TaPt5 (space group Cmmm), at 8 GPa
functional: r2SCAN-L
electronic DOS in a window of about ±0.2 eV centered on the Fermi energy: 0.721 states/eV per atom

MgNi (space group R-3m)
functional: SCAN
electronic DOS in a window of about ±0.2 eV centered on the Fermi energy: 0.735 states/eV per atom

Ga3AlP2Sb2 (space group P3m1), -2% uniaxial strain along [11-20]
functional: SCAN
electronic DOS in a window of about ±0.2 eV centered on the Fermi energy: 0.028 states/eV per atom

VIrAl2 (space group P4/mmm)
functional: SCAN
electronic DOS in a window of about ±0.2 eV centered on the Fermi energy: 0.677 states/eV per atom
average Fermi velocity: 4.004 10⁵ m/s

VMo5Ge2 (space group P-4m2)
functional: r2SCAN+SOC
electronic DOS in a window of about ±0.2 eV centered on the Fermi energy: 0.512 states/eV per atom

Fr2RhF5 (space group P4/mmm), -1% biaxial strain in the (001) plane
functional: PBEsol
electronic DOS in a window of about ±0.2 eV centered on the Fermi energy: 0.820 states/eV per atom
spin polarization near the Fermi level: -20.67 %
highest spin magnetic moment among all atomic sites: 0.130 μ_B
E_strained − E_unstrained: 0.536 meV per atom
average in-plane normal stress (+ tensile, − compressive): -0.387 GPa

Ta3Mo2 (space group I4/mmm)
functional: LDA
electronic DOS in a window of about ±0.2 eV centered on the Fermi energy: 0.898 states/eV per atom

CaZnGa2Al (space group I-4m2)
functional: BEEF-vdW
electronic DOS in a window of about ±0.2 eV centered on the Fermi energy: 0.221 states/eV per atom
G_VRH: 41.60 GPa
Hill Young's modulus EH: 99.71 GPa
c11: 108.5 GPa
c12: 21.20 GPa
c13: 26.75 GPa

Pd7Cd (space group Fm-3m), +2.4% uniaxial strain along [110], other dimensions held
functional: HISS
electronic DOS in a window of about ±0.2 eV centered on the Fermi energy: 1.009 states/eV per atom
E_strained − E_unstrained: 5.655 meV per atom
uniaxial stress σ (positive in tension): 4.710 GPa

Rh2ZnIn (space group P4/mmm), +1% biaxial strain in the (110) plane
functional: HISS
electronic DOS in a window of about ±0.2 eV centered on the Fermi energy: 0.243 states/eV per atom
average Fermi velocity: 8.382 10⁵ m/s
E_strained − E_unstrained: 3.167 meV per atom
average in-plane normal stress (+ tensile, − compressive): 3.340 GPa

CrRu2Ga (space group Fm-3m)
functional: SCAN
electronic DOS in a window of about ±0.2 eV centered on the Fermi energy: 1.036 states/eV per atom
average Fermi velocity: 1.926 10⁵ m/s
spin polarization near the Fermi level: 77.72 %
highest spin magnetic moment among all atomic sites: 1.782 μ_B

B2 CoFe (space group Pm-3m)
functional: HSE12s
electronic DOS in a window of about ±0.2 eV centered on the Fermi energy: 0.155 states/eV per atom
spin polarization near the Fermi level: 50.80 %
highest spin magnetic moment among all atomic sites: 3.491 μ_B
experimental value: ordered moment = 2.8 μB (for Fe, ordered alloy, approximate, neutron diffraction and magnetization)

Hf2Cr3Mn (space group R-3m)
functional: r2SCAN+rVV10
electronic DOS in a window of about ±0.2 eV centered on the Fermi energy: 0.575 states/eV per atom

SrAuZn2Ge (space group I4mm), on the lattice of CaAuZn2Ge
functional: vdW-DF-C09
electronic DOS in a window of about ±0.2 eV centered on the Fermi energy: 0.318 states/eV per atom

BiSbAs2 (space group R3m), +1% uniaxial strain along [1-100]
functional: optPBE-vdW
electronic DOS in a window of about ±0.2 eV centered on the Fermi energy: 0.163 states/eV per atom
average Fermi velocity: 4.639 10⁵ m/s
E_strained − E_unstrained: 0.532 meV per atom
uniaxial stress σ (positive in tension): 0.579 GPa

Si3C2 (space group Cm), -0.8% biaxial strain in the (001) plane
functional: PBEsol
electronic DOS in a window of about ±0.2 eV centered on the Fermi energy: 0.143 states/eV per atom
E_strained − E_unstrained: 1.278 meV per atom
average in-plane normal stress (+ tensile, − compressive): -2.196 GPa

NbPt2 (space group Immm), +4.5% shear strain between [100] and [001]
functional: BEEF-vdW
electronic DOS in a window of about ±0.2 eV centered on the Fermi energy: 0.599 states/eV per atom
average Fermi velocity: 5.784 10⁵ m/s
E_strained − E_unstrained: 7.432 meV per atom
shear stress: 3.224 GPa

Cr3Ru (space group Immm)
functional: LDA
electronic DOS in a window of about ±0.2 eV centered on the Fermi energy: 1.156 states/eV per atom
average Fermi velocity: 3.205 10⁵ m/s

TaNb2Cr2Mo (space group Cmmm), +1.2% biaxial strain in the (010) plane
functional: PBEsol
electronic DOS in a window of about ±0.2 eV centered on the Fermi energy: 0.786 states/eV per atom
E_strained − E_unstrained: 4.453 meV per atom
average in-plane normal stress (+ tensile, − compressive): 3.757 GPa

YSc3Cu4 (space group P4/mmm), on the lattice of YSc3Pd4
functional: AM05
electronic DOS in a window of about ±0.2 eV centered on the Fermi energy: 0.666 states/eV per atom

Ti2Si2TeSe (space group P4mm), on the lattice of Zr2Si2TeSe
functional: r2SCAN-L
remark: doubtful: a control may not isolate what it is meant to, or may not be quite as described
electronic DOS in a window of about ±0.2 eV centered on the Fermi energy: 0.304 states/eV per atom

WMoRu3Ag3 (space group Amm2), on the lattice of WMoRu3Ir3
functional: LDA
electronic DOS in a window of about ±0.2 eV centered on the Fermi energy: 0.634 states/eV per atom

V2IrC (space group R3m)
functional: HSE06
electronic DOS in a window of about ±0.2 eV centered on the Fermi energy: 0.245 states/eV per atom
average Fermi velocity: 5.089 10⁵ m/s

In3N2 (space group R-3m)
functional: LDA
electronic DOS in a window of about ±0.2 eV centered on the Fermi energy: 0.135 states/eV per atom